Simulation summary

Formula & Symmetry & Case & experimental value & Functional & Remark & Computed bandgap energy [eV] \\
\hline
RbCl3(100) surface & P-1, triclinic & d_slab = 22.0 Å & - & EV93 & doubtful: the run may have ended in a false, metastable or unconverged electronic or spin state & 2.43 \\
beta-Ge3N4 & - & - & - & LAK & - & 3.18 \\
NaLi3PtO4 & Cm & - & - & DFT-HSE06 & doubtful: a missing or small moment may come from starting with too little spin, or none & 0.63 \\
SrZn2Al2 & - & (100) thin film, film thickness ~8 Å, plane indexed on the ordered lattice & - & DFT (LDA) & - & 0.00 \\
Ni2SeTe2(001) surface & P-1, triclinic & d_slab = 14.9 Å & - & HSEsol & - & 0.00 \\
orthorhombic NiGe & Pnma & - & - & DFT-PBEsol & - & 0.00 \\
SrTl2As2 & C2/m, monoclinic & - & - & MVS & - & 0.00 \\
Rb2PdI6 & Fm-3m & (111) surface, 6.4 Å film & - & DFT-HSE06 & - & 1.16 \\
La3GeS2(001) surface & Immm, orthorhombic & d_slab = 12.5 Å & - & DFT-HSE06 & - & 0.00 \\
Ba2CdP2 & Cmc2_1, orthorhombic & - & - & DFT-HSE06 & - & 1.31 \\
ScAl5As5Se & P1, triclinic & - & - & HISS & - & 0.00 \\
Cd3O2S(010) surface & Cc, monoclinic & d_slab = 11.3 Å & - & HSEsol & - & 1.62 \\
Pt2Cu(010) surface & Cmcm, orthorhombic & d_slab = 11.5 Å & - & DFT-PBEsol & - & 0.00 \\
Zr2ZnAl(100) surface & I4/mmm, tetragonal & d_slab = 6.4 Å & - & DFT-HSE06 & - & 0.00 \\
YLuS3 & Cmcm, orthorhombic & - & - & r²SCAN+rVV10 & - & 1.00 \\
NbPd2(100) surface & I4/mmm, tetragonal & d_slab = 10.0 Å & - & DFT-PBEsol & - & 0.00 \\
Mn3FeCo10 & Pm, monoclinic & - & - & DFT-HSE06 & - & 0.00 \\
ordered W0.5Mo0.5Ge2(110) surface & P4/mmm, tetragonal & d_slab = 9.3 Å & - & DFT-PBEsol & - & 0.00 \\
K2AuCoO4(010) surface & Amm2, orthorhombic & d_slab = 8.8 Å & - & DFT-HSE06 & - & 3.19 \\
BaYCuSe3(010) surface & P2_1/m, monoclinic & d_slab = 6.1 Å & - & HISS & - & 2.22 \\
AlP(001) surface & P4_2/mnm, tetragonal & d_slab = 15.6 Å & bulk AlP (F-43m): band gap 2.45 eV (300 K, indirect) & rSCAN & - & 2.08 \\
Sc6Se2S3(010) surface & C2/m, monoclinic & d_slab = 16.4 Å & - & DFT-r2SCAN & - & 0.00 \\
In3Se2(10-11) surface & R-3m, rhombohedral & d_slab = 10.5 Å & - & DFT-r2SCAN & - & 0.00 \\
CoPdNi3(010) surface & Cm, monoclinic & d_slab = 6.4 Å & - & DFT-HSE06 & - & 0.00 \\
Pd4AuSn & C2/m & (100) surface, 4.2 Å film & - & DFT-HSE06 & - & 0.00 \\
Hf3NbN4(11-20) surface & R-3m, rhombohedral & d_slab = 7.9 Å & - & optPBE-vdW & - & 0.00 \\
HfNbCS(11-20) surface & P-6m2, hexagonal & d_slab = 8.3 Å & - & HISS & - & 0.00 \\
Mn6GeSi & Pm-3 & - & - & PBEsol+DMFT & - & 0.00 \\
La4RhPd(101) surface & P4/mcc, tetragonal & d_slab = 9.5 Å & - & r²SCAN+SOC & - & 0.00 \\
Hf2Ti4PdSb & Pm, monoclinic & - & - & DFT-PBEsol & - & 0.00 \\
MgCu2GeO4 & I-4, tetragonal & - & - & DFT (LDA) & - & 0.00 \\
CoNiZnGe & F-43m & - & - & PBEsol+DMFT & - & 0.00 \\